First-principles data

Neutral V_Re in Ir1 Li2 O6 Re1 in R-3 (supercell size: 40 atoms, reference: pure elements) was studied in SevenNet-0 (machine-learned potential), where its defect formation energy equals 6.2 eV.

Neutral V_Si in beta-tin Si in I41/amd (supercell size: 32 atoms, reference: pure elements) was studied in PET-OMat-S (machine-learned potential), where its defect formation energy equals 0.9 eV. Measurements on Si (Fd-3m) find a vacancy formation energy of 3.6 eV (error 0.5 eV).

Within r²SCAN, neutral V_O (site 2 of 2) in Al1 In2 O6 Y1 in R3 (supercell size: 40 atoms, reference: pure elements) is found to have a defect formation energy of 4.9 eV.

Neutral Cu_i in Hg1 S2 Zn1 in P63mc (supercell size: 32 atoms, reference: pure elements) was studied in GGA-PBEsol, where its defect formation energy equals 1.5 eV.

Within GGA-PBE, neutral Nb_In in C1 In1 Nb1 Sc1 in P63mc (supercell size: 32 atoms, reference: pure elements) is found to have a defect formation energy of 1.9 eV.

Neutral O_i in Na3As-type Na3Sb (in the sodium-rich limit, using a cell of 24 atoms) was studied in PBE+D3(BJ) (remark: doubtful: it includes the strain energy of another functional's geometry), where its defect formation energy equals -2.1 eV.

Within PET-OMat-S (machine-learned potential), neutral V_Au in Au1 Cu1 Fe2 Ni2 in Pm (supercell size: 36 atoms, reference: pure elements) is found to have a defect formation energy of 0.9 eV.

Neutral Te_Re in Re1 S1 Te1 in I-4m2 (supercell size: 24 atoms, reference: pure elements) was studied in GGA-PBEsol, where its defect formation energy equals 3.8 eV.

Within PET-OMat-S (machine-learned potential), neutral V_Ta in Ta in Im-3m (supercell size: 32 atoms, reference: pure elements) is found to have a defect formation energy of 2.6 eV. Measurements on Ta (bcc, Im-3m) find a vacancy formation energy of 2.8 eV.

Neutral V_S in chalcopyrite AgGaS2 in I-42d (supercell size: 32 atoms, reference: pure elements) was studied in GGA-PBE (remark: doubtful: it includes the strain energy of another functional's geometry), where its defect formation energy equals 1.8 eV.

A neutral H interstitial in hcp Pd in P63/mmc (36-atom cell, from the pure elements) was studied in PET-OMAD-S (machine-learned potential), where its defect formation energy equals -0.2 eV.

Within GGA-PBE, neutral Ti_Zr (site 2 of 3) in N4 Ti5 Zr3 in Amm2 (supercell size: 24 atoms, reference: pure elements) (remark: doubtful: it includes the strain energy of another functional's geometry) is found to have a defect formation energy of -0.3 eV.